B2GP-PLYP-D3(BJ)//ωB97X-D3(BJ) predicts that the gas-phase electron-impact dissociative ionization PtBr(CO)2 + e⁻ → CO⁺ + PtBr(CO) + 2e⁻ (remark: not checked against measurements) has a thermochemical threshold energy at 0 K of 15.17 eV.
r2SCAN meta-GGA predicts that a pair made of a germanium substitutional and the vacancy (Ge_Ti–V_Ti) in alpha-titanium (lowest-energy structure on the migration pathway) (remark: a rival form or path lies close; the same calculation in PBEsol missed its lab check) has a relaxation volume of -10.9 Å³.
r2SCAN on r2SCAN+rVV10 geometries gives an unsupported (101) thin film of I41/amd anatase TiO2 with a thickness of 4 metal-atom layers (2×1 cell, with 1 × (O replaced by 2 F) on each face per 39 Å² cell) (remark: not checked against measurements; these methods wrongly put other TiO2 phases below rutile) an energy relative to the bulk rutile (P42/mnm) phase and free HF and H2O at 0 K of -28.1 meV per cation and an energy of the crystal that it was cut from relative to the bulk rutile (P42/mnm) phase of -42.5 meV per cation.
HISS + one-dimensional multiphonon theory with HSE06 coupling gives the silicon self-interstitial (Si_i) in 4H-silicon carbide (total magnetization (μB): 0 for q = +4, 1 for q = +3, metastable minimum for q = +3) (remark: one charge is never the lowest (negative U); an unsure charge correction; from an extrapolated curve; other routes probably dominate; such values missed their lab check badly, and real capture can be far faster) a direct multiphonon capture cross-section at 300 K (electron capture at charge +4) of 4.6e-19 cm².